Simulation summary

Within ωB97X-D3(BJ), the gas-phase protolysis WH2Br3 + H2 → WH3Br2 + HBr is found to have a d(W-Br) for the reacting bond of reactant 1 of 2.41 Å, a Mayer bond order (MBO) of the reactive W–Br bond in the first reactant of 1.13, a Hirshfeld charge q_W in reactant 1 of 0.35 e, a hydrogen-hydrogen internuclear separation in the reacting bond of the second reactant of 0.76 Å and a Mayer bond order of the reactive hydrogen–hydrogen bond in reactant 2 of 1.00.